LAK on r2SCAN geometries predicts that an O atom (bonded to 2 In and 1 Zn; 3.03 Å from the defect) at an O vacancy holding one H (charge +1; as H on metal; the missing O was bonded to 2 In and 1 Ga; nearest metals Ga at 1.8 Å, In at 2.0 Å, In at 2.4 Å, Zn at 3.2 Å and Zn at 3.3 Å) in amorphous InGaZnO4 (cooled at 3 K/ps) (remark: such values missed their lab check; a learned potential made the glass) has a ¹⁷O quadrupole coupling constant (C_Q) of 5.38 MHz.